Calculations on AlH2(acac) adsorbed on Ru(0001) (acac: acetylacetonate) with rev-vdW-DF2 yield a change in zero-point energy upon adsorption of 0 eV, a net adsorbate charge (Bader partitioning of the electron density) of 0.49 e, an adsorbate-induced work function change, one adsorbate per 1.02 nm² of -1.82 eV and a highest-frequency harmonic mode of the adsorbate of 3122 cm⁻¹.
Calculations on adsorbed BHCl₂ on Mo(321) with rev-vdW-DF2 (remark: some starts fell apart, so it may be short-lived) yield a change in zero-point energy upon adsorption of -0.01 eV, a net adsorbate charge (Bader partitioning of the electron density) of -0.95 e, an adsorbate-induced work function change, one adsorbate per 1.11 nm² of -0.02 eV and a highest-frequency harmonic mode of the adsorbate of 2004 cm⁻¹.